DFT results

| Crystal | Symmetry | Functional | Enthalpy of formation [eV/atom] |
|---|---|---|---|
| YPd₉Bi₂ | P4/mmm | DFT-r2SCAN | -0.45 |
| Ti₆PtTe₂ | P-62m | DFT-r2SCAN | -0.61 |
| BaU₂B₂O₁₀ | C2/m | DFT-r2SCAN | -3.12 |
| Cs₂V₂O₆·H₂O | Pbcm | DFT-r2SCAN | -2.21 |
| Rb3SnBiSb2 | Cm | r²SCAN+rVV10 | -0.46 |
| La₂Cu₄Zn₃Al | P-4m2 | DFT-r2SCAN | -0.28 |
| Mg4Ga2Al | P-1 | DFT-r2SCAN | -0.05 |
| Rb2RuBr4Cl2 | C2/m | r²SCAN+rVV10 | -1.27 |